DFT results

Formula, Case, Theory, Remark, Result
InGaZnO4 (amorphous), "O atom (neighbours Ga at 1.86 Å (which has 4 O), Zn at 1.99 Å (4 O), In at 2.14 Å (6 O); 2.71 Å from the defect) at an O vacancy (charge 0; the missing O was bonded to 3 In and 1 Zn; nearest metals In at 1.5 Å, In at 2.0 Å, In at 2.4 Å, Zn at 2.5 Å and Zn at 3.1 Å)", r2SCAN ΔSCF, not checked against measurements; a learned potential made the glass, ΔBE(O 1s) relative to the O mean in the defect-free film 0.11 eV
OH-terminated amorphous SiO2 (4.1 OH nm⁻²), "O atom (in a molecule with no bond to the surface; bonded to C and Hf; accepting an H bond from O) of intact adsorbed Hf(MeCp)2Me(OMe), θ = 0.69 nm⁻²", HSE06 ΔSCF on r2SCAN+rVV10 geometries, "not checked against measurements; one small patch, and a learned potential made the glass; the surface is metastable, as it has a lower form", core-level O 1s binding-energy shift (relative to O bonded to C and Hf in gaseous Hf(MeCp)2Me(OMe)) 0.66 eV